{"formula": "bond-breaking step that turns adsorbed CH3C into adsorbed CH2C plus hydrogen adatom on Co/Si-terminated CoSi(100)", "xc": "harmonic transition-state theory on r2SCAN+rVV10//rev-vdW-DF2", "remark": "the same calculation in rev-vdW-DF2 missed its lab check on barriers; the slab's lower magnetic state isn't used", "log10(k_f/s⁻¹) at 200 °C": 6.3, "log10(k_f/s⁻¹) at 300 °C": 7.4, "log10(k_f/s⁻¹) at 400 °C": 8.1, "common logarithm of the rate constant of the back reaction in s⁻¹ per site, at 300 °C and unit coverages": 10.5}
{"formula": "a free-standing (100) film of 5 cation layers cut from polar orthorhombic (Pmn21) HfO2", "case": "indexed on a 3.4 × 5.1 × 3.8 Å cell, bare", "xc": "r2SCAN on r2SCAN+rVV10 geometries", "remark": "not checked against measurements", "surface energy γ (mean of both faces) [J/m^2]": 2.0, "E − E(bulk monoclinic P21/c) [meV per cation]": 1106.5, "energy of the parent bulk crystal relative to the bulk monoclinic (P21/c) phase [meV per cation]": 125.0, "absolute difference in E_vac between the top and bottom surfaces [eV]": 0.00}
{"formula": "yttrium-doped wurtzite ZnO (8.33% of the cation sites) with 4.17% compensating cation vacancies", "case": "no applied stress, one SQS realization with cell contents Zn42Y4O48", "xc": "r²SCAN", "remark": "the same calculation in HSE06 missed its lab check", "theoretical band gap (counting any defect levels) [eV]": 1.4}
{"formula": "amorphous In-Ga-Zn oxide (In:Ga:Zn = 1:1:2)", "case": "Zn atom (bonded to 5 O; 3.37 Å from the defect) at interstitial H (charge -1; as H on metal; nearest metals Zn at 1.7 Å, In at 2.1 Å, Zn at 2.3 Å, Ga at 2.6 Å and In at 3.2 Å)", "xc": "HSE06 on r2SCAN geometries", "remark": "such values missed their lab check; a learned potential made the glass; usually not the lowest form at this charge", "⁶⁷Zn C_Q [MHz]": -22.4}
{"formula": "the gas-phase dissociative electron attachment e⁻ + c-C4H2F4 → C4H2F3⁻ (SMILES F[C]1C=CC1(F)F) + F", "case": "parent molecule: 3,3,4,4-tetrafluorocyclobutene", "xc": "B2GP-PLYP-D3(BJ)//ωB97X-D3(BJ)", "remark": "not checked against measurements", "0 K thermochemical limit for the reaction [eV]": 3.69}
{"formula": "Cu self-adatom on Cu(100) with 25 at.% Si in the outermost layer", "xc": "PBEsol", "remark": "not checked against measurements; the added element's arrangement is assumed", "adatom migration barrier for hopping in the most favourable direction [eV]": 0.843, "adatom–surface atom exchange barrier, E_ex [eV]": 0.315}
{"formula": "gas-phase dissociation As(OMe)2 → As(OMe) + OCH3", "xc": "B2GP-PLYP-D3(BJ)//ωB97X-D3(BJ)", "remark": "not checked against measurements", "bond dissociation energy at 0 K [eV]": 3.04}
{"formula": "O-site F in amorphous In-Zn mixed oxide ([In]:[Zn] = 1:1)", "case": "O site, original bond lengths Zn–O 1.95 Å, In–O 2.07 Å, Zn–O 2.08 Å, In–O 2.14 Å, E_F at the CBM, referenced to ½F2 and ½O2", "xc": "HISS", "remark": "a learned potential made the glass; not checked against measurements; one site in one model; the ion has left its site, so it's more like an interstitial near a neutral vacancy", "charged-state formation energy (q = -1) [eV]": 1.41}
{"formula": "gas-phase dissociative electron attachment e⁻ + Zn(iPr)2 → Zn(iPr) + iPr⁻", "xc": "CCSD(T)//ωB97X-D3(BJ)", "remark": "not checked against measurements", "0 K thermochemical limit for the reaction [eV]": 2.92}
{"formula": "RuAl(110) (clean surface)", "case": "surface Ru atom (bonded to H, 6 Al and 4 Ru, and to Si of the adsorbate; 0.1 Å above the adsorbate-free surface's top heavy atom) beside reacted SiHCl3 (split into Cl2Si (on Ru), H (on Ru) and Cl (on Al and Ru)), adsorbate coverage of 1.00 per nm²", "xc": "RPBE ΔSCF on r2SCAN+rVV10 geometries", "remark": "its lab check passed, but had no case like this; its calibration, in a metal, may not carry over; other products may be lower", "Ru 3d5/2 binding energy (referenced to the Fermi level, calibrated to one measured line) [eV]": 278.98}
{"formula": "bond-breaking step HCOOH* → CHOH* + O* on fluorine-precovered molybdenum (110), 7.1 F nm⁻²", "case": "periodic surface cell of 1.12 square nanometres", "xc": "optB88-vdW//rev-vdW-DF2", "remark": "the same calculation in rev-vdW-DF2 missed its lab check on clean surfaces' barriers; the layer rearranges into a higher form than its reference, and a lower one may exist; the barrier may be too high, as the path starts above the reactants' lowest state", "E_TS − E_IS, with the adsorbed reactant as initial state [eV]": 0.42, "E_TS − E(separately adsorbed products) [eV]": 1.09}
{"formula": "bare monoclinic ZrO2(-111)", "case": "ordered monolayer of the sulfonic acid C12H26O3S (R-SO3H → RSO3* + H*, R = dodecyl, H* on a surface anion)", "xc": "r2SCAN+rVV10 on rev-vdW-DF2 geometries", "remark": "not checked against measurements; a small difference, which magnifies errors", "differential reaction energy per molecule from 2.25 to 4.51 molecules/nm² (negative = favorable) [eV]": -2.6}